Compound; Space group; Case; Theory; Remark; Magnetic moment [μB per atom]; experimental value
MgFeF4; Cmmm; (100) surface, 10.0 Å film; r2SCAN meta-GGA; -; 0.67; -
CrFe2; Fmmm; (001) surface, 11.8 Å film; DFT (PBEsol); not the ground state; 1.25; -
CoRu3Mo3; #160; (11-20) face, film 6.7 angstroms in thickness; DFT (PBEsol); -; 0.13; -
NiPdMn2; -; (110)-oriented film, ~8 Å thick, indexed on the ordered crystal's axes; DFT (PBE); -; 2.18; -
Tl2VCS; P-6m2; (11-20) surface, 3.5 Å film; r2SCAN meta-GGA; -; 0.20; -
CaMnSn; P4/nmm; (100) surface, 4.4 Å film; r2SCAN meta-GGA; not the ground state; 1.52; -
Co3Fe; #10; (001) face, film 8.1 angstroms in thickness; DFT (PBEsol); -; 1.88; -
cobalt metastannate; #148; -; DFT-LDA; -; 0.60; -
alpha′-FeCo; -; (110) face, film 8.0 angstroms in thickness; WC; -; 2.28; -
CoTiGe; #157; -; DFT (PBEsol); -; 0.04; -
CrNaSe2; #166; (11-20) face, film 5.7 angstroms in thickness; DFT (PBE); -; 0.75; -
CoCrSi2; P21; (001) surface, 9.0 Å film; r2SCAN meta-GGA; -; 0.49; -
manganese antimonide; #194; (10-10) face, film 3.4 angstroms in thickness; vdW-DF2; -; 1.72; -
cobalt aluminide; #166; (10-10) face, film 4.6 angstroms in thickness; DFT (PBEsol); -; 0.40; -
manganese bismuth; #194; (10-10) face, film 11.2 angstroms in thickness; WC; -; 1.80; -
MnAs; Pnma; (100) surface, 5.4 Å film; DFT (PBEsol); -; 1.41; -
titanium tribromide; #148; -; PBE+D3(BJ); -; 0.25; -
PtNi4La; #65; -; optB88-vdW; -; 0.16; -
CoCd3Se2S2; #38; -; optB88-vdW; -; 0.38; -
cerium tritelluride; #63; two-dimensional crystal, layer number N = 1; r²SCAN+rVV10; -; 0.22; -
CoFeB; #69; (110) face, film 7.1 angstroms in thickness; r²SCAN+rVV10; -; 1.23; -
TmNaO2; #141; (001) face, film 10.3 angstroms in thickness; DFT (PBE); -; 0.50; -
B20 CoGe; P213; (001) surface, 6.9 Å film; DFT (PBE); -; 0.14; -
manganese monogermanide; #198; -; RPBE; -; 0.66; "saturation moment per atom 0.95 μB (B20, in a saturating field, 5 K, approximate; field-induced technical saturation above about 13 T, helimagnet, magnetization curves)"
Ni3Cu; I4/mmm; (100) surface, 3.5 Å film; DFT (PBE); -; 0.49; -
NiPtFe; #156; -; r2SCAN meta-GGA; -; 1.32; -
L21 InMnNi2; -; (110) face, film 6.3 angstroms in thickness; RPBE; -; 1.09; -
1T-chromium ditelluride; -; two-dimensional crystal, 2L; rev-vdW-DF2; -; 0.82; -
Au2Ti; -; (001)-oriented film, thickness ≈ 13 Å, Hg substituted for the outermost Au; LDA (VWN); doubtful; 0.08; -
CdCl2-type cobalt chloride; #166; two-dimensional crystal, 3L; LDA+U; -; 1.00; -
iron trigallide; #136; (001) face, film 16.2 angstroms in thickness; DFT (PBEsol); -; 0.11; -
beta-FeB; Pnma; (001) surface, 4.0 Å film; DFT (PBE); -; 1.00; -